{"compound": "cubic SnTiO3", "space_group": "Pm-3m, no. 221", "method": "r2SCAN", "calculated min. direct gap [eV]": 1.308}